Simulation summary

formula & space group & case & functional & remark & result \\
\hline
ordered Hf0.5Zr0.5S1.75Se0.25 & P3m1, no. 156 & neutral S monovacancy (site 6 of 7), simulation box of 48 atoms & r²SCAN+D3(BJ) & doubtful: the moment doesn't fit the electron count, so bands are partly filled on this k-mesh & net spin moment of the cell 1.778 μB; largest spin moment on one atom 0.222 μB \\
Pd & R-3m & - & PBEsol+DMFT & - & largest lasting moment of a d shell in the paramagnet 0.140 μB; largest instantaneous moment of a d shell 0.736 μB; mass enhancement of the quasiparticles 1.303 \\
ordered K0.5Rb0.5CaAs & P4mm, no. 99 & - & HSE & - & onset of strong absorption (10 per μm) 2.859 eV; reflectance at 589 nm 20.65 %; refractive index at 589 nm 2.666; extinction coefficient at 589 nm 0.003; refractive index at 193 nm 1.080; extinction coefficient at 193 nm 1.367 \\
Cu5Si2S7 & P1, no. 1 & Cd at the Cu position (site 3 of 3), on 1 of 10 sublattice sites & PET-OMat-S (machine-learned potential) & - & substitution energy -0.49 eV \\
Zr4Co & Ibam & (110) surface, 10.9 Å film & GAM & - & work function 2.97 eV \\
AuAg8 & I4/mmm & (110) surface, 12.2 Å film & r²SCAN & - & mean distance to the nearest neighbour 2.879 Å; distance between the film's outermost nuclei 10.19 Å; shortest distance between two atoms 2.868 Å \\
Ba5Ag & P4/mmm & (101) surface, 8.1 Å film & GGA-PBEsol & - & surface energy 0.43 J/m² \\
CsPS3 & Immm, no. 71 & neutral S monovacancy (4-fold site), 40-site supercell, all Δμ = 0 relative to the elemental phases & MACE-MPA-0 (machine-learned potential) & - & formation energy 0.84 eV \\